Calculated properties

hybrid DFT (HSE06) run on Ba1 Ge3 Ir1 [I4mm], arsenic-for-germanium substitution (AsGe) (4-fold site), substitution level 1/15 finished: N(E) within ~0.4 eV of EF = 0.288 states/eV per atom
DFT (LDA) run on Au1 Pt2 Zn7 [P3m1] finished: N(E) within ~0.4 eV of EF = 0.290 states/eV per atom
DFT-PBEsol run on Cu2 Mg1 Sn1 Te4 [P-42m], neutral tin vacancy defect (VSn), supercell size: 32 atoms finished: N(E) within ~0.4 eV of EF = 0.517 states/eV per atom
DFT (LDA) run on Zr6C2NSe3 [C2/m], I substituting for Se (site 1 of 2), 1 in 9 finished: N(E) within ~0.4 eV of EF = 0.423 states/eV per atom